At the r2SCAN meta-GGA level, B substituting for Si at the (101) twin boundary in C54 TiSi2 (2.49 solute atoms per nm², with a the shortest axis and c the longest) shows a nearest-neighbor B-Si distance (shortest) of 2.30 Å, a nearest-neighbor B-Ti distance (shortest) of 2.38 Å, a QTAIM (Bader) atomic charge of the B solute of -1.00 e and an additional expansion perpendicular to the boundary plane vs. the clean boundary of -0.13 Å.